Formula; Symmetry; Theory; Result
Ba₂Mn₂Fe₇AlO₁₆; P2; r²SCAN+U; bulk modulus 116 GPa
NbAl₂C₃; R3̄m; r²SCAN+rVV10; formation energy -0.28 eV/atom
ScC₃Bi₄; R3̄m; r²SCAN+rVV10; "density 8.45 g/cm³; energy above competing phases 162 meV/atom; cohesive energy 4.75 eV/atom; states at Fermi level 0.41 per eV per atom"
La2SnO5; P-1; r²SCAN+rVV10; calculated band gap 3.89 eV